Simulation summary

## strontium dichromate (No. 137)
HSE06 results
calculated energy gap: 3.9 eV